First-principles data

Q: What does harmonic transition-state theory on RPBE//rev-vdW-DF2 give for the reaction BH3* → BH2* + H* on Mo(110) precovered with 4.5 N(CH3)2 per nm² (1.12 nm² cell) (remark: the layer rearranges into a higher form than its reference, and a lower one may exist; any barrier to entering the layer is left out)?
A: The common logarithm of the reaction probability per surface collision from the gas phase at 300 °C, layer blocking not included is 0.0.

Q: What does harmonic transition-state theory on rev-vdW-DF2 give for the reaction HCOOH* → HCO* + OH* on Ru(10-15) precovered with 8.9 O per nm² (1.35 nm² cell) (remark: this method missed its lab check on clean surfaces' barriers; the barrier may be too high, as the path starts above the reactants' lowest state; the layer rearranges into a higher form than its reference, and a lower one may exist; the search may have missed a lower arrangement of the layer; any barrier to entering the layer is left out)?
A: The common logarithm of the reaction probability per surface collision from the gas phase at 300 °C, layer blocking not included is -7.0.

Task: estimate the harmonic transition-state theory on optB88-vdW//rev-vdW-DF2 result for Rh(acac)3* → Rh(CH3C(O)CHC(CH2)O)(acac)2* + H* on CH3-modified Rh(211) (CH3 coverage 0.6 nm⁻²) (1.78 nm² cell, acac: acetylacetonate) (remark: the same calculation in rev-vdW-DF2 missed its lab check on clean surfaces' barriers; any barrier to entering the layer is left out; may be too fast, as any rise to the separated fragments isn't counted).
Answer: common logarithm of the reaction probability per surface collision from the gas phase at 300 °C, layer blocking not included 0.0

Q: What does harmonic transition-state theory on RPBE//rev-vdW-DF2 give for the reaction Ir(cod)(Cp)* → Ir(cyclo[CCH2CH2CHCHCH2CH2CH])(Cp)* + H* on Ir(111) precovered with 5.6 CO per nm² (1.61 nm² cell, cod: 1,5-cyclooctadiene) (remark: any barrier to entering the layer is left out; may be too fast, as any rise to the separated fragments isn't counted)?
A: The common logarithm of the reaction probability per surface collision from the gas phase at 300 °C, layer blocking not included is -25.9.